Ba4GaTaO8 (Cmmm, orthorhombic); DFT-r2SCAN; elastic shear modulus: 50.0 GPa; E-modulus: 130 GPa; negative ratio of transverse to axial strain: 0.30; crystallographic density D_x: 7.02 g/cm3; inverse volume compressibility: 106 GPa; universal anisotropy index (5G_V/G_R + K_V/K_R − 6): 0.27
ordered Hg0.5Cd0.5Te0.5S0.5 (R3m, rhombohedral); r2SCAN+rVV10; elastic shear modulus: 13.3 GPa; E-modulus: 36.7 GPa; negative ratio of transverse to axial strain: 0.38; crystallographic density D_x: 6.60 g/cm3; inverse volume compressibility: 50.0 GPa; universal anisotropy index (5G_V/G_R + K_V/K_R − 6): 1.7
Ti3Pd2In3 (P-62m, hexagonal); DFT-r2SCAN; elastic shear modulus: 56.2 GPa; E-modulus: 146 GPa; negative ratio of transverse to axial strain: 0.30; crystallographic density D_x: 8.03 g/cm3; inverse volume compressibility: 119 GPa; universal anisotropy index (5G_V/G_R + K_V/K_R − 6): 0.01
La2Zn6In (P-3m1, trigonal); DFT-r2SCAN; elastic shear modulus: 21.2 GPa; E-modulus: 57.5 GPa; negative ratio of transverse to axial strain: 0.36; crystallographic density D_x: 7.10 g/cm3; inverse volume compressibility: 67.2 GPa; universal anisotropy index (5G_V/G_R + K_V/K_R − 6): 3.2